Simulation summary

free-standing (101) slab of tetragonal (P42/nmc) HfO2 with 5 cation layers, indexed on a 3.6 × 3.6 × 5.2 Å cell, with 1 × (O replaced by 2 F) on each face per 45 Å² cell; one-shot HSE06 on r²SCAN+rVV10 orbitals and geometries (remark: not checked against measurements; it may have no barrier to the lower form; only metastable); surface energy (mean of both faces, relative to the crystal and free HF and H2O at 0 K) 0.3 J/m2; energy relative to the bulk monoclinic (P21/c) phase and free HF and H2O at 0 K 242.5 meV per cation; energy change from the bare film (per O replaced by 2 F, taking up HF and giving off H2O, negative if favorable) -2.486 eV; change in ionisation energy from the bare film (from the bulk band edge, mean of both faces) 0.77 eV
a free-standing (001) film of 6 cation layers cut from monoclinic (P21/c) ZrO2, with 1 × (O replaced by 2 Cl) on each face per 27 Å² cell; HSE06 on r²SCAN+rVV10 geometries (remark: not checked against measurements); surface energy (mean of both faces, relative to the crystal and free HCl and H2O at 0 K) 0.6 J/m2; energy relative to the bulk monoclinic (P21/c) phase and free HCl and H2O at 0 K 178.1 meV per cation; energy change from the bare film (per O replaced by 2 Cl, taking up HCl and giving off H2O, negative if favorable) -1.405 eV; magnitude of the difference between its faces' vacuum levels 0.00 eV; change in ionisation energy from the bare film (from the bulk band edge, mean of both faces) 0.77 eV